Computed values

## Ta2C in P-3m1, interstitial Cl, Cl takes a site of C and pushes that atom out, under 1 bar each of HCl and H2, if no compound forms
PBEsol on rescaled r2SCAN geometries results
remark: not checked against measurements; the lowest interstitial has a host atom off its site, which may take a high barrier to reach; in the undisturbed crystal it would dissolve less, bind to vacancies more strongly and perhaps move faster
log₁₀ ceq (dissolved Cl atoms per host atom, T = 100 °C): -67.3
log₁₀ ceq (dissolved Cl atoms per host atom, T = 400 °C): -39.5
log₁₀ ceq (dissolved Cl atoms per host atom, T = 800 °C): -26.5

## hydroxylated m-ZrO2(-111) at a bridging OH coverage of 4.5 nm⁻², Ru atom (bonded to 10 C) of intact adsorbed Ru(EtCp)2, coverage 0.75 × 10¹⁴ cm⁻²
r2SCAN ΔSCF on r2SCAN+rVV10 geometries results
remark: its lab check passed, but had no case like this; its calibration, in a metal, may not carry over; less sure for a transition metal in a compound
Ru 3d5/2 core ionization energy (relative to the vacuum level of the surface with no adsorbate, calibrated using one experimental peak): 285.04 eV

## the gas-phase dissociative electron attachment e⁻ + Fe(CO)4(NMe3) → Fe(CO)4⁻ + NMe3
PBE0-D3(BJ)//ωB97X-D3(BJ) results
remark: not checked against measurements; the double hybrid and the other functionals disagree
thermodynamic threshold energy at 0 K: -1.18 eV

## amorphous InGaO_x (In/Ga = 1/2), Ga atom (bonded to 4 O at 1.82 to 1.84 Å), undefected host, quenched structure no. 8
DFT-r2SCAN results
remark: such values missed their lab check; a learned potential made the glass
⁷¹Ga NMR quadrupolar coupling parameter C_Q: -8.9 MHz
EFG tensor asymmetry: 0.71

## β-ZrF4(100) with one added ZrF4 unit, reaction Zr* + 4 F* + 3 Ga(NMe2)3(g) → ZrF(NMe2)3(g) + 3 GaF(NMe2)2(g) at the added Zr atom (originally bonded to 6 F), 1.54 nm² cell
RPBE//r2SCAN+rVV10 results
remark: r2SCAN+rVV10 missed its lab check on which materials etch
total reaction energy per atom removed: 0.90 eV

## p(2×2) asymmetric-dimer phase of clean Si0.5Ge0.5(100), Cl atom (in ClH2Si; bonded to Si) of reacted SiH2Cl2 (split into ClH2Si (on Ge) and Cl (on Si)), coverage 0.82 × 10¹⁴ cm⁻²
HSE06 ΔSCF on r2SCAN+rVV10 geometries results
remark: not checked against measurements; one random arrangement of the alloy; other products may be lower
Cl 2p3/2 BE shift (reference: Cl attached to Si in SiH2Cl2 vapor): -1.91 eV

## TaC in No. 225, I_i diffusion, I on the C site with that atom kicked out in the ground state, at the highest saddle point for 3D diffusion, where I has 4 C and 4 Ta neighbors
DFT-r2SCAN results
remark: rough, from a coarse k-mesh
relaxation volume: 36.3 Å^3

## Rh in No. 225, cobalt as a solute on the (111) face, Co adatom in a terrace hcp hollow of the unreconstructed stepped (332) surface, 12.3 Å terraces separated by close-packed B steps with triangular microfacets, one adatom per 8.0 Å of step
RPBE on rescaled PBEsol geometries results
atomic magnetic moment of cobalt: 2.1 Bohr magnetons

## aqueous HF + H3O⁺ attack on the Ge-H bond of the SiGe model cluster GeH(SiH3)2-H, adduct-free direct pathway, 1 M etchant as a preformed complex, 3 added explicit waters
B3LYP-D4/C-PCM results
remark: this method missed its lab check; ωB97M-V's barriers for Ge and SiGe are far above those from measured etch rates
Gibbs free energy rise ΔG (25 °C, between the two barrier-defining points of ωB97M-V): 134.2 kJ mol⁻¹

## hydroxylated α-Al2O3(0001), with 15.3 bridging OH per nm², band of the bend of OH bonded to two Al and Hf (mixed with the bend of OH bonded to two Al; the higher in wavenumber of 2 such; one mode per cell) at the reacting site before the step O-H* + (O)2HfCl2* → (O)3HfCl* + HCl (earlier: HfCl4 binds at O-H and loses Cl as HCl, then the grafted group loses Cl as HCl to another O-H), 1.4 nm² cell
rev-vdW-DF2 results
remark: not checked against measurements
absolute IR intensity A per cell (E-field perpendicular to the surface): 0.3 km/mol

## InN (P63mc) with C on 1.39% of the In sites (4.5×10²⁰ cm⁻³), periodic array of neutral dopants, at the undoped r2SCAN lattice, site symmetry m, no spin-orbit coupling
TASK on r2SCAN geometries results
remark: not checked against measurements
number of free electrons per dopant atom: 1

## rhombohedral perovskite LaAlO3, bismuth substituting for aluminum, N↑ − N↓ equivalent to 1 μB at q = +1 and 0 μB at q = 0
HISS + one-dimensional multiphonon theory with HSE06 coupling results
remark: one charge is never the lowest (negative U); other routes probably dominate; such values missed their lab check badly, and real capture can be far faster
σn(T = 300 K) for direct multiphonon capture of an electron at a defect of charge +1: 3.1e-23 cm²

## Ir(C5H7O2)(H2O)4²⁺ (aq), octahedral, singlet, ligand bound by 2 carbonyl O; ligand, in any protonation state: acetylacetonate
ωB97M-V/SMD//B3LYP-D4 with no outer waters results
IAO partial charge of Ir: 1.37 e
intrinsic atomic orbital charge on the acetylacetonate ligand: -0.31 e
IAO group charge averaged over the water ligands: 0.24 e
intrinsic atomic orbital (IAO) charge of the most positive hydrogen: 0.453 e

## Ga–Sb bond oxidation in GaCl2(H2O)-SbH2 (GaSb cluster model) by aqueous H2O2, 3 further explicit waters, etchant at 1 mol/L, a second alternative to the lowest path found, multistep oxidation
r2SCAN-D4/SMD//B3LYP-D4 results
remark: this method missed its lab check; the vibrations don't confirm a saddle; the metal has fewer neighbors than in many solids, so may react far more easily than its film; the metal may hold too few waters; ωB97M-V's barriers on metals are below measured ones
ΔG‡ at 25 °C (maximum rise in G from the reactants or any prior minimum): 51.1 kJ mol⁻¹

## interstitial B at the coincidence interface of IrAl(110) with O-terminated α-quartz SiO2(0001), one solute atom per 1.27 nm², matched at 10:6 surface cells, rotated by 0°, SiO2 strained by 1.4% and -0.6%
RPBE results
remark: not checked against measurements; an idealized interface, with no sites tried inside the SiO2; the partner has distorted
E_seg at the most stable site, relative to a bulk IrAl interstitial site (negative = bound): -5.12 eV

## amorphous HfO2 surface with OH at an areal density of 6.7 nm⁻², Hf atom (in C6H16HfN2; bonded to 2 N, and to 3 O of the surface) of the adsorbed product of the step O-H* + O-Hf(NEtMe)3* → (O)2Hf(NEtMe)2* + HNEtMe (earlier: Hf(NEtMe)4 binds at O-H and loses NEtMe as HNEtMe), coverage 0.84 × 10¹⁴ cm⁻²
r2SCAN ΔSCF on r2SCAN+rVV10 geometries results
remark: its lab check passed, but had no case like this; one small patch, and a learned potential made the glass; the product may have lower forms; less sure for a transition metal in a compound
binding energy offset of the hafnium 4f7/2 photoemission peak from the substrate's own peak: -0.35 eV
initial-state term of ΔEB(Hf 4f7/2) relative to the substrate line: -0.42 eV
final-state contribution to the Hf 4f7/2 core-level shift relative to the substrate peak: 0.07 eV

## Cu in Fm-3m, solute Zn on the (111) surface, unreconstructed, with the A step (close-packed, with a square microfacet), on the vicinal (557) surface with terraces 12.4 Å wide, one Zn per 7.6 Å of step, with Zn attached to the step as an adatom
DFT-PBEsol results
height relative to the unrelaxed step edge: -0.11 Å
signed horizontal distance from the ideal, unrelaxed step edge (downhill positive): 2.10 Å
shortest zinc-copper distance: 2.44 Å

## the gas-phase dissociative ionization e⁻ + MgCp2(NH3) → MgCp2 + NH3⁺ + 2 e⁻
r2SCAN-D4//ωB97X-D3(BJ) results
remark: not checked against measurements
thermodynamic threshold energy at 0 K: 10.29 eV

## α-cristobalite SiO2(101) with a single-silanol density of 4.9 nm⁻², band of the antisymmetric C-H stretch of CH3 bonded to N (the 3rd highest in wavenumber of 3 such; one mode per cell) at the reacting site after the step Hf-O-H* + SiH(NMe2)3 → Hf-O-SiH(NMe2)2* + HNMe2 (earlier: HfCl4 binds at O-H and loses Cl as HCl, then H2O replaces the grafted group's Cl with OH, releasing HCl (three times)), 1.6 nm² supercell
DFT-PBEsol results
remark: not checked against measurements; the product may have lower forms; rough, from few k-points
IR band intensity per simulation cell (sum over both field directions parallel to the surface): 49 km/mol

## RuAl in No. 221, bromine in an interstitial position, minimum-energy Br site, neighbors: 2 Al and 4 Ru, with Al dislodged from host lattice sites
DFT-r2SCAN results
Br vibrational energy ħω (lowest of three modes, frozen host lattice): 34 meV
Br LVM energy (middle of 3 modes, fixed host): 34 meV
vibrational quantum hν of Br in a rigid host (stiffest of three modes): 34 meV

## a-InGaZnO (In:Ga:Zn = 2:1:1), O atom (bonded to 3 In and 1 Zn; 3.49 Å from the defect) at interstitial H (charge -1; as a hydroxyl; nearest metals Zn at 2.4 Å, Zn at 2.4 Å, Ga at 2.8 Å, In at 2.9 Å and Ga at 3.0 Å)
DFT-r2SCAN results
remark: not checked against measurements; a learned potential made the glass; it may ionize in a larger cell; metals trap two of the electrons, and in HSE06 such forms are almost never as stable as charge +1; without the cell's charged background, about 0.2 eV higher per unit of positive charge; with the core hole its sign may differ
O 1s binding energy shift without final-state effects, relative to the O average in the defect-free film: -0.29 eV
initial-state ΔBE(O 1s) vs. the same atom without the defect: -0.32 eV

## Mg on Ga's site near the interface of amorphous Al2O3 on amorphous InGaZnO4, 0.2 Å into the amorphous InGaZnO4 from interface 2, at a site bonded to 5 O
HISS results
remark: one site in one model; involves a charge at which the stack's own anions bond to each other; the same calculation in HSE06 missed its lab check
effective correlation energy U (negative for negative-U behavior), charge state 0: -0.41 eV

## the gas-phase protolysis TaBr2I3 + HI → TaBrI4 + HBr
ωB97X-D3(BJ) results
length of the first reactant's tantalum–bromine bond undergoing reaction: 2.46 Å
Mayer's bond order for the reacting tantalum-bromine bond in the first-listed reactant: 1.16
Hirshfeld charge of Ta in the first reactant: 0.39 e
length of the hydrogen–iodine bond that reacts in the second reactant: 1.61 Å
Mayer's bond order for the reacting hydrogen-iodine bond in the second-listed reactant: 0.99

## (2×2)-O/Ru(0001) (0.25 ML, hcp hollow), surface Ru atom (bonded to H, O and 9 Ru; 1.1 Å below the adsorbate-free surface's top heavy atom; one of 2 alike) beside reacted SiH2(NHtBu)2 (split into C8H20N2Si (on O and Ru) and 2 × H (on Ru)), coverage 0.57 × 10¹⁴ cm⁻²
r2SCAN+rVV10 results
remark: other products may be lower
Ru–H bond length: 1.87 Å
Ru–O bond length: 2.01 Å
shortest Ru–Ru bond: 2.60 Å
length of the longest ruthenium–ruthenium bond: 2.84 Å

## near-interfacial C_i defect in an a-Al2O3/a-InGa3Zn2O8 stack, 0.8 Å into the amorphous InGa3Zn2O8 from interface 2, bonded to 1 Ga + 2 O at charge +2, bonded to 1 Ga + 1 In + 1 O at charge 0
DFT-r2SCAN results
remark: one site in one model; one charge is only metastable; the glass itself may hold the carrier; the same calculation in HSE06 missed its lab check
(+1/0) charge transition level above the VBM of amorphous InGa3Zn2O8: 2.06 eV

## amorphous-phase InGaZnO4, In atom (neighbours O at 2.07, 2.10, 2.17, 2.17 and 2.18 Å; nearest metal Ga at 3.02 Å; 4.96 Å from the defect) at an O vacancy holding one H (charge 0; as H on metal; the missing O was bonded to 3 In and 1 Zn; nearest metals Zn at 1.8 Å, In at 2.2 Å, In at 2.4 Å, In at 2.4 Å and Ga at 3.7 Å)
HSE06 on r2SCAN geometries results
remark: not checked against measurements; a learned potential made the glass; it may ionize in a larger cell; this method's Ga and In couplings were 30 to 70% too small in two measured radicals; the isotropic part lacks core polarization; this form is never the stable one in HSE06
isotropic hyperfine interaction with the indium-115 nucleus: 88.0 MHz
¹¹⁵In hyperfine coupling tensor principal component (smallest in magnitude): 85.0 MHz
second-strongest principal hyperfine coupling to the indium-115 nucleus: 85.0 MHz
strongest principal hyperfine coupling to the indium-115 nucleus: 95.0 MHz

## regular N atom (as a self-trapping site) near the interface of SiO2 on Si3N4, 6.2 Å into the amorphous Si3N4 from interface 2, at a site bonded to 3 Si, Fermi level at the VBM of amorphous Si3N4
DFT-HSE06 results
remark: one site in one model; the carrier is trapped on other atoms nearby; not checked against measurements
energy to form charge state +1 from the neutral as-built site: 0.03 eV

## the aqueous cleavage of the Si-Si bond of SiH(SiH3)2-SiH3 (a cluster model of silicon) by water, 2 further explicit waters, in pure water, direct path with no adduct
DLPNO-CCSD(T)/CBS//B3LYP-D4 plus ωB97M-V/SMD solvation results
remark: this method missed its lab check
ΔG‡ at 25 °C (maximum rise in G from the reactants or any prior minimum): 169.2 kJ mol⁻¹
base-10 logarithm of the per-bond Eyring rate (s⁻¹) in neat water at 25 °C: -16.8

## a-InGaZnO (In:Ga:Zn = 1:4:1), Ga atom (bonded to 4 O; 2.15 Å from the defect) at an O vacancy (charge +2; the missing O was bonded to 2 Ga and 1 Zn; nearest metals Ga at 2.2 Å, Zn at 2.5 Å, Ga at 2.9 Å, Ga at 3.0 Å and Ga at 3.2 Å)
DFT-r2SCAN results
remark: such values missed their lab check; a learned potential made the glass; includes a lasting rearrangement of the glass
⁷¹Ga NMR quadrupolar coupling parameter C_Q: 18.6 MHz
EFG tensor asymmetry: 0.21

## amorphous GaZnO_x (Ga/Zn = 1/2), Zn atom (bonded to 4 O; 3.43 Å from the defect) at interstitial H (charge +1; as a hydroxyl; nearest metals Zn at 2.2 Å, Ga at 2.5 Å, Zn at 2.5 Å, Zn at 2.9 Å and Ga at 3.0 Å)
DFT-r2SCAN results
remark: such values missed their lab check; a learned potential made the glass
zinc-67 quadrupolar coupling C_Q: 29.1 MHz
EFG tensor asymmetry: 0.64

## the gas-phase abstraction Ga(CH3)3 + Br → Ga(CH2)(CH3)2 + HBr
transition-state theory with Eckart tunneling on ωB97M-V//ωB97X-D3(BJ) results
remark: the pair may be trapped as a complex
log10 of the high-pressure-limit rate constant (cm³ molecule⁻¹ s⁻¹) at 100 °C: -17.4
log10 of the high-pressure-limit rate constant (cm³ molecule⁻¹ s⁻¹) at 200 °C: -15.9
log10 of the high-pressure-limit rate constant (cm³ molecule⁻¹ s⁻¹) at 300 °C: -15.0
log10 of the high-pressure-limit rate constant (cm³ molecule⁻¹ s⁻¹) at 400 °C: -14.2

## tetragonal (P42/nmc) HfO2 with Sc on 6.25% of the cation sites and H on 3.12% of the anion sites, stress-free, one quasi-random Hf30Sc2O62H2 cell
DFT (LDA) results
remark: the same calculation in r2SCAN+rVV10 missed its lab check
E − E_Pca2_1: 58.1 meV per formula unit